Simulation summary

With r2SCAN+U, we obtain for Y2NiSiO6 in P-1 (remark: the magnetic order is undecided) a maximum magnetic moment on an individual atom of 1.68 Bohr magnetons, a volume magnetization μ0M of 0.18 T and an energy by which FM order is favored over the best competing order of 0.0 meV per magnetic atom.
With DFT-r2SCAN, we obtain for monoclinic Cu₂VO₅ in P2₁/c, no. 14 a maximum magnetic moment on an individual atom of 0.97 Bohr magnetons, a volume magnetization μ0M of 0.00 T and an energy by which FM order is favored over the best competing order of -26 meV per magnetic atom.